{"compound": "ferroelectric orthorhombic (Pca2_1) Hf0.5Zr0.5O2(001) sandwiched between short-circuited Mo(001) electrodes", "system": "8 cation layers, ordered cation arrangement, mismatch taken up by straining the bcc Mo, abrupt interfaces, no domain walls, P = 0 taken at cubic fluorite", "method": "TASK on r²SCAN+rVV10 geometries", "remark": "not checked against measurements; the electrode is strained by up to 5.6%", "out-of-plane electric field in the film (negative if it opposes the polarization) [MV/cm]": 1.9}
{"compound": "dissociation of an isolated AlCl(PH3) molecule into Al(PH3) and Cl⁻ upon capture of a free electron", "method": "CCSD(T)//ωB97X-D3(BJ)", "remark": "not checked against measurements", "thermochemical threshold energy at 0 K [eV]": 1.45}
{"compound": "amorphous InGaZnO4 (cooled at 3 K/ps)", "system": "In atom (neighbours O at 2.05, 2.09, 2.13 and 2.26 Å; nearest metal Ga at 3.19 Å; 2.76 Å from the defect) at an O vacancy (charge +2; the missing O was bonded to 1 In and 2 Ga; nearest metals Ga at 2.4 Å, Zn at 2.7 Å, Ga at 2.7 Å, In at 2.8 Å and Zn at 2.8 Å)", "method": "LAK ΔSCF on r²SCAN geometries", "remark": "not checked against measurements; a learned potential made the glass; without the cell's charged background, about 0.2 eV higher per unit of positive charge", "core-level In 3d binding-energy shift (relative to its element's mean in the defect-free film) [eV]": 0.96}
{"compound": "a free-standing (111) film of 5 cation layers cut from monoclinic (P21/c) HfO2", "system": "with 6 H2O taken up on each face per 49 Å² cell", "method": "LDA on r²SCAN+rVV10 geometries", "remark": "not checked against measurements", "energy relative to the bulk monoclinic (P21/c) phase and free H2O at 0 K [meV per cation]": -385.1}
{"compound": "hydrogen–platinum neutral-atom pair in isolation", "system": "interaction energy as a fraction of the bare internuclear repulsion, lowest state identified", "method": "scalar-relativistic r²SCAN", "remark": "not checked against measurements", "screening function (0.07 Å apart)": 0.526, "screening function (0.1 Å apart)": 0.427, "screening function (0.125 Å apart)": 0.365, "screening function (0.15 Å apart)": 0.312, "screening function (0.2 Å apart)": 0.231, "screening function (0.25 Å apart)": 0.176}
{"compound": "amorphous TiO2 with 4.1 OH per nm²", "system": "bis(ethylcyclopentadienyl)ruthenium adsorbed on a full inhibitor layer of (dimethylamino)trimethylsilane (bound by SiMe3(NMe2) + H* → SiC3H9* + C2H7N; 3.4 per nm²), less one molecule per cell,, 1.46 nm² cell", "method": "HSE06-D3(BJ)//r²SCAN+rVV10", "remark": "not checked against measurements; one patch of a glass that a learned potential made", "molecular adsorption energy (negative if bound) [eV]": -1.04}
{"compound": "dissociation of Ta(CH3CH(CH2)CH3)Cl4* into Ta(CH3C(CH2)CH3)Cl4* and H* on Al-terminated Al3Ta(110)", "method": "harmonic transition-state theory on optB88-vdW//rev-vdW-DF2", "remark": "the same calculation in rev-vdW-DF2 missed its lab check on barriers; the barrier may be too low, as DFT didn't follow the whole path", "log10 of the forward rate constant in s⁻¹ (200 °C)": 5.8, "log10 of the forward rate constant in s⁻¹ (300 °C)": 7.1, "log10 of the forward rate constant in s⁻¹ (400 °C)": 7.9, "log10 of the backward rate constant in s⁻¹ (300 °C, per site at unit coverages)": 9.7}
{"compound": "CH3C(CH)O(ads) on Ru(0001)", "method": "RPBE//rev-vdW-DF2", "remark": "the same calculation in rev-vdW-DF2 missed its lab check", "formation energy (against CH4(g), H2O(g) and H2(g)) [eV]": 3.33}